DFT results

Calculations on a Th3Sr2CSb3(0001) slab [P6_3/mcm] with DFT (r2SCAN) yield a γ_surf of 0.73 J/m².